Calculated properties

PBEsol predicts that LaSO in I4/mmm has a wavenumber of the lowest-lying optical phonon at the Brillouin zone centre (negative if imaginary) of 82.54 cm-1, an isotropic average of the lattice thermal conductivity tensor at room temperature of 9.308 W/mK, a phonon thermal conductivity κph in the plane normal to c at room temperature of 12.03 W/mK, a lattice contribution to the c-axis thermal conductivity at room temperature of 3.874 W/mK and an orientation-averaged phonon thermal conductivity at room temperature for isotopically pure material of 9.344 W/mK.
HSE06 predicts that Sr2YScNi4Zn2 in C222 (remark: without LO-TO splitting) has a maximum zone-center phonon frequency (no LO-TO splitting) of 212 cm-1.
r2SCAN gives Co3Pt6CuNi2 in C2/m a formation enthalpy of -0.09 eV atom⁻¹.
PBEsol predicts that V2Pd8NiRu in C2/m (+1.6% uniaxial strain along [010]) (remark: without LO-TO splitting) has a maximum zone-center phonon frequency (no LO-TO splitting) of 247 cm-1.
PBEsol predicts that Li2GaRhO4 in P2/m has a cell volume per atom of 9.1 Å³/atom.
SevenNet-0 (machine-learned potential) predicts that Y2PdTe in R-3m has a second-order elastic constant C44 of 30.38 GPa, a polycrystalline Poisson's ratio ν (Hill average) of 0.346, a longitudinal wave velocity of the polycrystalline aggregate of 3.985 km s⁻¹, a S-wave velocity of the polycrystalline material of 1.933 km s⁻¹ and a θD^el of 212.6 K.
LDA predicts that Si2CGe in P-4m2 has a cell volume per atom of 14.6 Å³/atom.
r2SCAN predicts that ZnRh2NiC in P4/mmm has a formation enthalpy of -0.14 eV atom⁻¹.
PET-OMat-S+D3(BJ) (machine-learned potential) gives stannite copper cadmium germanium selenide (-0.8% uniaxial strain along [100]) a strain energy of 0.130 meV/atom and a σ (uniaxial, tension positive) of -0.241 GPa.
PBEsol gives Ba2AuP in R3m a K0 of 29 GPa.
PBEsol predicts that CoPdNi4 in Cmmm has a DOS within ~0.2 eV of EF of 1.370 states/eV per atom, a spin polarization near EF of -79.18 %, a Voigt–Reuss–Hill shear modulus of 105.0 GPa, a modulus of elasticity (Hill average) of 272.3 GPa, a largest atomic spin magnetic moment of 1.849 Bohr magnetons and a polycrystalline Poisson's ratio ν (Hill average) of 0.297.
vdW-DF-cx predicts that Zn4CdS3Se2 in I4mm has a DOS within ~0.2 eV of EF of 0.095 states/eV per atom.